When O-vacancy defect in a-InGaZnO4 cooled at 3 K ps⁻¹ (mean over 4 sites with 1 In + 1 Ga + 1 Zn around the O site, Fermi level at the conduction band minimum, against ½O2) is calculated with HSE06 (remark: a learned potential made the glass; not checked against measurements), the energy of formation for charge state +2 is 4.13 eV.
We ran r2SCAN+rVV10 on an inhibitor layer of butanethiol (bound by BuSH + NH2* → C4H9S* + NH3) on NH2-terminated α-cristobalite SiO2(101) (4.9 NH2/nm²) (1.63 nm² surface unit cell) (remark: this method missed its lab check on layers' densities and losses; the slab has a lower form; this layer may not form) and found that its saturation coverage θ_sat (filled until no sites remain or further molecules gain over 0.5 eV less than the first) is 4.9 molecules per nm².